DFT results

r2SCAN meta-GGA run on cubic osmium monosilicide in Pm-3m, cubic (remark: not checked against measurements) finished: ballistic conductance per unit area across the (001) plane = 0.441 ×10¹⁵ S/m², ballistic conductance per unit area across the (110) plane = 0.469 ×10¹⁵ S/m², ballistic conductance per unit area across the (111) plane = 0.483 ×10¹⁵ S/m², direction-averaged specific Sharvin conductance = 0.466 ×10¹⁵ S/m²
PBE0-D3(BJ) run on gaseous Te(tBu)2 finished: permanent dipole moment = 1.53 D, HOMO eigenvalue = -5.56 eV, computed HOMO-LUMO energy gap = 5.30 eV, zero-point vibrational energy = 637.7 kJ/mol, entropy at 298 K and standard pressure = 459 J/(mol K), ω of the strongest IR band (harmonic) = 3023 cm-1
r2SCAN+rVV10 run on a parallel bilayer of WSi2N4 midway between AbBcBbA BcCaCcB and AbBcBbA CaAbAaC stacking, sites lettered from the bottom, anions in capitals, doped by two symmetric gates, carriers at 300 K, atoms held fixed (remark: not checked against measurements) finished: electronic free energy relative to AbBcBbA BcCaCcB stacking with 3×10¹³ holes per cm² = 12.81 meV per unit cell, electronic free energy relative to AbBcBbA BcCaCcB stacking with 1×10¹³ holes per cm² = 12.84 meV per unit cell, electronic free energy relative to AbBcBbA BcCaCcB stacking with 0.3×10¹³ holes per cm² = 12.78 meV per unit cell, electronic free energy relative to AbBcBbA BcCaCcB stacking with no carriers = 12.71 meV per unit cell, electronic free energy relative to AbBcBbA BcCaCcB stacking with 0.3×10¹³ electrons per cm² = 12.78 meV per unit cell, electronic free energy relative to AbBcBbA BcCaCcB stacking with 1×10¹³ electrons per cm² = 12.81 meV per unit cell
transition-state theory on r2SCAN+rVV10 run on clean (110) surface of tungsten, reaction HfCp2Me2 → Hf(C5H5)2Me* + Me* (HfCp2Me2 = bis(cyclopentadienyl)dimethylhafnium) at a full inhibitor layer of 3-hexyne (bound by hexyne → C6H9* + ½ H2; 3.4 per nm²), in-plane cell area 1.48 nm², pressure of the gas 10 Pa (remark: not checked against measurements; with estimated vibrations) finished: Arrhenius activation energy at 250 °C, relative to the adsorbed state = 2.94 eV, log₁₀ of the Arrhenius prefactor for the surface reaction starting from the adsorbed state, in s⁻¹, at 250 °C = 10.0, log k (base 10, k in s⁻¹) for the surface reaction from the adsorbed state at 250 °C = -18.3, decadic logarithm of the reaction probability per incident molecule at 250 °C = -31.1
HSE06 hybrid DFT run on cubic indium sesquioxide, N–F complex (N_O–F_O), charge +1, spin 1/2, about C1 symmetry, nucleus: In with 5 O at 2.09 to 2.21 Å and 1 N at 2.54 Å, 2.54 Å from the atom with the most spin (remark: the sign means little, as η is near 1) finished: ¹¹⁵In nuclear quadrupole coupling constant = -122 MHz, EFG asymmetry (V_xx − V_yy)/V_zz = 0.96
HSE06 (relaxed in HSE06) run on chlorine interstitial (Cl_i) in a-In-Ga-Zn-O with In:Ga:Zn = 2:3:1, at a site where it is a chloride anion at net charge -1, Cl bound to In neighbors at 2.47 and 2.67 Å, electron chemical potential at the CBM, μ_Cl = ½μ(Cl2) (remark: a learned potential made the glass; not checked against measurements; one site in one model) finished: formation energy in charge state -1 = -0.47 eV
r2SCAN + defect scattering theory run on monoclinic CuAl in C2/m, monoclinic, N interstitial defect, β = 125° (remark: not checked against measurements) finished: Tr(Δρ_0)/(3c) (c → 0) = 17.3 μΩ cm per at.%, Δρ_0,a/c in the dilute limit = 23.1 μΩ cm per at.%, residual resistivity increase per at.% of defects along [010], dilute limit = 12.2 μΩ cm per at.%, c-axis residual resistivity per atomic percent in the dilute limit = 16.6 μΩ cm per at.%
ωB97M-V//ωB97X-D3(BJ) run on gaseous TeO2Br, name: bromodioxotellurium finished: O 2p character of the excess-electron orbital in the relaxed anion = 63 %, Br 4p character of the excess-electron orbital in the relaxed anion = 15 %, Te 5s character of the excess-electron orbital in the relaxed anion = 9 %, Te 5p character of the excess-electron orbital in the relaxed anion = 9 %, excess-electron MO fraction outside the free atoms' occupied AO shells (optimized anion) = 4 %, r_rms of the extra electron's orbital in the relaxed anion = 2.0 Å
r2SCAN+rVV10 run on gaseous trimethoxo(pentamethylcyclopentadienyl)titanium (Ti(C5Me5)(OMe)3), C atom (bonded to 3 H and C; one of 5 alike), free molecule finished: internuclear distance of the carbon-hydrogen bond = 1.09 Å, d(C–C) = 1.49 Å
ωB97M-V/C-PCM//B3LYP-D4 run on Al-O bond breaking by OH⁻(aq) in Al2O3 modeled as an Al(OH)2(H2O)-OAl(OH)2(H2O) cluster, hydrolysis in 1 M etchant with 3 extra explicit solvent waters (remark: this method missed its lab check; the change with temperature is unreliable; the metal has fewer neighbors than in many solids, so may react far more easily than its film; the metal may hold too few waters; ωB97M-V's barriers on metals are below measured ones; forms with a further bridge, which can be much lower, were left out) finished: base-10 logarithm of the per-bond Eyring rate in s⁻¹ at 80 °C and an etchant concentration of 1 mol L⁻¹ = 8.8
optB88-vdW//r2SCAN+rVV10 run on low-cristobalite SiO2(101) carrying 4.9 single (non-geminal) silanols per nm², reaction O-H* + MoCl5 → O-MoCl4* + HCl, cell footprint 1.63 nm² (remark: r2SCAN+rVV10 missed its lab check on barriers; a higher saddle may lie on the way; includes a surface proton's move) finished: activation barrier from the adsorbed state = 0.04 eV
DFT-LDA run on Ga/Sb co-substituted anatase TiO2 with 2 Ga and 2 Sb on the Ti sublattice per 8 f.u., energetically preferred among sampled configurations, mechanically free, P2 structure, axes a ≤ b of the anatase parent cell (remark: not checked against measurements) finished: lattice constant a = 3.790 Å, lattice parameter b = 3.790 Å, c lattice parameter = 9.654 Å, V/f.u. = 34.67 Å^3, maximum absolute deviation of the lattice angles α, β, γ from 90° = 0.4 °